Simulation summary

DFT (PBEsol) gives the band of the antisymmetric N-H stretch of weakly hydrogen-bonded NH2 bonded to Si (6 modes per cell) at the reacting site before the step N-H* + HfBr4 → N-HfBr3* + HBr on β-Si3N4(0001) with 6.0 NH2 and 6.0 NH per nm² (1.5 nm² cell) (remark: not checked against measurements; rough, from few k-points) an infrared intensity (per cell, summed over both in-plane directions) of 210 km/mol.

DFT (PBEsol) gives the band of the bend of OH bonded to two Hf (the highest in wavenumber of 3 such; one mode per cell) at the reacting site after the step N-H* + MoO2Cl2 → N-MoO2Cl* + HCl on aminated m-HfO2(001) carrying 3.8 μ2-NH2 and 3.8 μ2-OH per nm² (1.1 nm² supercell) (remark: not checked against measurements; the product may have lower forms) an infrared intensity (per cell, field normal to the surface) of 0.3 km/mol.

r2SCAN+rVV10 gives the band of the Hf-O stretch of O bonded to C and Hf (the lower in wavenumber of 2 such; one mode per cell) at the reacting site after the step O-H* + Hf(OEt)4 → O-Hf(OEt)3* + EtOH on α-cristobalite SiO2(101) with 4.9 single silanols per nm² (1.6 nm² cell) (remark: not checked against measurements; the product may have lower forms) an infrared intensity (per cell, field normal to the surface) of 12 km/mol.

r2SCAN+rVV10 predicts that the band of the bend of SiH bonded to three Si (mixed with the twist of SiH2 bonded to C and Si; 5 modes per cell) at the reacting site before the step SiH2CH3* → SiH* + CH4(g) (at two bonded surface atoms (Si-SiH2CH3 and Si-H)) on (110)-oriented silicon with hydrogen surface termination outside the reaction site (1.3 nm² supercell) (remark: not checked against measurements) has an infrared intensity (per cell, field normal to the surface) of 2.2 km/mol.

r2SCAN+rVV10 predicts that the band of the O-H stretch of hydrogen-bonded OH bonded to Ga and In (one mode per cell) at the reacting site after the step O-ZrCl3* + H2O → O-ZrCl2(OH)* + HCl (earlier: ZrCl4 binds at O-H and loses Cl as HCl) on amorphous InGaZnO4 with a surface OH density of 6.9 nm⁻² (1.2 nm² supercell) (remark: not checked against measurements; one small patch, and a learned potential made the glass; other bonds also changed, which the equation doesn't show; the product may have lower forms) has an infrared intensity (per cell, field normal to the surface) of 16 km/mol.

DFT (PBEsol) predicts that the band of the umbrella of CH3 bonded to N (2 modes per cell) at the reacting site after the step SiMe3(NMe2) → SiMe3* + NMe2* on clean Al(111) (1.1 nm² supercell) (remark: not checked against measurements; the product may have lower forms) has an infrared intensity (per cell, field normal to the surface) of 0.1 km/mol.

rev-vdW-DF2 predicts that the band of the N-H stretch of NH bonded to N and two Rh (one mode per cell) at the reacting site after the step N2H4 → NHNH2* + H* (N2H4 dissociates at a bond to H) on clean Rh(111) (1.0 nm² supercell) (remark: not checked against measurements; the product may have lower forms) has an infrared intensity (per cell, field normal to the surface) of 3.3 km/mol.

DFT (PBEsol) gives the band of the Ga-O stretch of OH bonded to Ga (mixed with the antisymmetric Ga-O stretch of OH bonded to two Ga; the 3rd highest in wavenumber of 3 such; 2 modes per cell) on hydroxylated β-Ga2O3(010), with 5.8 terminal OH and 5.8 bridging OH per nm² (1.4 nm² cell) (remark: not checked against measurements; rough, from few k-points) an infrared intensity (per cell, summed over both in-plane directions) of 210 km/mol.